DFT results

Sr2ScO3Cl (P4/nmm), compare: mixture / PBEsol against the same mixture relaxed again / energy in PBEsol above the mixture of its competing phases -25 meV per atom